Calculated properties

Crystal & Symmetry & Case & Method & Remark & Result \\
\hline
clean Si(100) surface with the p(2×2) buckled-dimer reconstruction & - & one impact of a neutral 75 eV Ar atom, incident at 90° to the surface plane, undeflected path 1.79 and 0.84 Å from Si atoms at the top and 1.4 Å below it, respectively, target temperature 0 K, depth increasing inward from the highest host atom & r2SCAN molecular dynamics & one trajectory, not a mean & E_kin,slab(t = 545.9 fs) 13.19 eV \\
reaction Cu(hfac)(vtms)(g) + 1/2 CH3CH2OH(g) → Cu(s) + Hhfac(g) + vtms(g) + 1/2 CH3CHO(g) & - & Hhfac: hexafluoroacetylacetone (enol), hfac: hexafluoroacetylacetonate, vtms: vinyltrimethylsilane, SiC5H12 & ωB97M-V with measured sublimation enthalpies & this method missed its lab check & 298 K reaction enthalpy 0.36 eV \\
Ga2O3 with an amorphous structure & - & O atom (bonded to 3 Ga; 2.47 Å from the defect) at an O vacancy holding two H (charge +2; as one H on metal and a hydroxyl; the missing O was bonded to 3 Ga; nearest metals Ga at 1.9 Å, Ga at 2.3 Å, Ga at 2.5 Å, Ga at 2.7 Å and Ga at 2.9 Å) & HSE06 on r2SCAN geometries & such values missed their lab check; a learned potential made the glass & electric quadrupole coupling constant C_Q of the O-17 nucleus 5.03 MHz \\
gaseous AlBr3(thf) & - & name: tribromo(tetrahydrofuran)aluminium & G0W0@ωB97X-D3(BJ)//ωB97X-D3(BJ) & not checked against measurements & binding energy of the occupied level numbered 2 from the HOMO, degenerate sets counted once 10.4 eV; binding energy of the occupied level numbered 3 from the HOMO, degenerate sets counted once 10.7 eV; binding energy of the occupied level numbered 4 from the HOMO, degenerate sets counted once 11.8 eV; binding energy of the occupied level numbered 5 from the HOMO, degenerate sets counted once 11.9 eV; binding energy of the occupied level numbered 6 from the HOMO, degenerate sets counted once 12.5 eV; binding energy of the occupied level numbered 7 from the HOMO, degenerate sets counted once 13.4 eV \\
β-Si3N4 & - & C–C defect pair (C(N)–C(Si)), most favourable atomic arrangement for each defect charge & DD-r2SCAN & not checked against measurements & relaxation volume (charge state -3, electron reservoir at the VBM) 4.9 Å³; relaxation volume (charge state -3, electron reservoir at the CBM) -1.9 Å³; linear strain dependence of the formation energy under in-plane biaxial tension on (001), defect charge -3, Fermi level pinned at the valence band edge -75 meV/%; dE_f/dε for uniaxial stress ∥ [100] (ε > 0 in tension, q = -3, EF = E_VBM, min. over orientations) -106 meV/%; maximum strain derivative of the defect formation energy over orientations, uniaxial tension along [100], charge state -3, Fermi level at the VBM 74 meV/% \\
HfSi2 & Cmcm & free-standing 0.47 nm thick (110) film, 8 atomic layers, both faces Si-terminated and cut 0.38 Å above the next Si layer & DFT-r2SCAN & - & optimized spacing between layers 1 and 2, counted from the top surface 0.375 Å; optimized spacing between layers 2 and 3, counted from the top surface 0.913 Å; optimized spacing between layers 3 and 4, counted from the top surface 0.205 Å \\
HfZrO4 & Pc & Mg on Hf's site next to Ti on Hf's site, polar orthorhombic phase, Hf and Zr in alternate (001) planes, charge -2, atom: O with 1 Ti at 1.80 Å, 1 Zr at 2.21 Å and 1 Mg at 2.30 Å, 1.8 Å from the defect & r2SCAN ΔSCF & such values missed their lab check & O 1s binding energy shift with respect to the corresponding site in the pristine bulk -0.41 eV; ΔEB(O 1s) relative to the perfect-crystal O site average -0.63 eV; O 1s BE shift due to initial-state effects, relative to the same lattice site in the pristine bulk -0.05 eV; ΔEB(O 1s) due to final-state effects (vs. the same site in the pristine host) -0.36 eV \\
aqueous [Al(C6H4O2)3]³⁻ & - & octahedral, singlet, ligand bound by 6 phenolic O; ligand, in any protonation state: catecholate & ωB97M-V/SMD//B3LYP-D4 with 12 explicit outer waters & - & net IAO charge on the outer-sphere waters -0.72 e \\